Simulation summary

We ran HSE on Cu3 Ni1 O5 (space group C2/c, #15) and found that its maximum atomic magnetic moment μ_max is 1.70 Bohr magnetons, its magnetisation μ0M is 0.12 T and its energy gain of the FM state over the most stable alternative spin configuration is -2 meV per magnetic atom.
When ZrGaSi2 (space group Pmma) is calculated with r²SCAN, the calculated density is 5.20 g/cm^3, the signed distance to the hull of all other phases (positive above) is 44 meV per atom, the E_coh is 4.92 eV per atom and the D(EF) is 0.20 per eV per atom.
We ran r²SCAN on Fe3 Pt1 (space group P4/mbm, #127) and found that its calculated density is 11.47 g/cm^3, its signed distance to the hull of all other phases (positive above) is 39 meV per atom, its E_coh is 5.09 eV per atom and its D(EF) is 0.57 per eV per atom.
We ran GGA-PBEsol on Co1 Cr5 Ga3 (space group I4mm, #107) and found that its shear elastic modulus is 101 GPa and its elastic modulus (E) is 257 GPa.
When Bi2MnHfS6 (space group Pbcn) is calculated with r2SCAN+rVV10, the calculated density is 6.38 g/cm^3, the signed distance to the hull of all other phases (positive above) is 39 meV per atom and the E_coh is 4.32 eV per atom.
We ran r2SCAN+U+rVV10 on Co1 In1 O5 Te1 (space group P1, #1) and found that its calculated density is 6.40 g/cm^3 and its signed distance to the hull of all other phases (positive above) is 86 meV per atom.
When In5BiSe (space group P-1) is calculated with r²SCAN, the net magnetization is 0.0 μB per atom.
When Al7 Si4 (space group P-3, #147) (NM calculation) is calculated with r²SCAN, the formation enthalpy is 0.1 eV per atom.
When Al1 Cu1 Hg2 S4 (space group I-4, #82) is calculated with r²SCAN, the calculated density is 5.90 g/cm^3, the signed distance to the hull of all other phases (positive above) is 16 meV per atom and the E_coh is 3.12 eV per atom.
When Ni1 Sc2 Se5 (space group P-3m1, #164) is calculated with r2SCAN+rVV10, the calculated density is 5.04 g/cm^3, the signed distance to the hull of all other phases (positive above) is 111 meV per atom and the E_coh is 4.61 eV per atom.
When N1 Se4 Sr1 V3 (space group Pmma, #51) is calculated with r²SCAN, the net magnetization is 0.0 μB per atom.
When Ni1 Pd2 (space group Immm, #71) is calculated with PBEsol, from the elastic constants, the polycrystalline longitudinal sound velocity is 5.16 km s⁻¹, the polycrystalline shear wave velocity vs is 2.48 km s⁻¹ and the Debye temperature (TD) derived from the elastic tensor is 346 K.